First-principles data

Crystal & Case & Theory & Remark & Result \\
\hline
NO adsorbed on Rh(111) precovered with 1.9 (Cp) per nm² & 1.57 nm² cell & rev-vdW-DF2 & - & Bader charge on the adsorbate (net) -0.59 e; ΔWF on adsorption 0.17 eV; highest harmonic vibrational frequency of the adsorbate 1404 cm-1 \\
W(CO)$_{6}$ adsorbed on the clean m-HfO$_{2}$(001) surface & coverage 0.95 per nm², intact & r2SCAN+rVV10 & the surface is metastable, as it has a lower form; a bond of the surface opens & Bader charge on the adsorbate (net, positive for electron loss) -0.14 e; adsorption-induced vacuum level shift 0.40 eV \\
atomic hydrogen on Ir(111) at a preadsorbed hfac coverage of 1.9 nm⁻² & 1.61 nm² cell, hfac: hexafluoroacetylacetonate & rev-vdW-DF2 & - & Bader charge on the adsorbate (net) -0.03 e; ΔWF on adsorption 0.00 eV; highest harmonic vibrational frequency of the adsorbate 2143 cm-1 \\